Computed values

* Si(100)-(2×1) slab fully H-capped at the dimers, one H per dimer atom, etch step F2(g) → 2 F (together on a further Si), with the surface's Si-Si and Si-H parted (the first reaction of F2 near the Si-Si dimer bond of (*Si)2(*SiH)SiF), in-plane supercell area: 1.18 nm2: r2SCAN+rVV10 (remark: the saddle may be that of another motion) F-F distance at the transition state, a bond that the reaction breaks 1.42 Å, lower bound on the magnitude of the transition-state imaginary frequency 79 cm⁻¹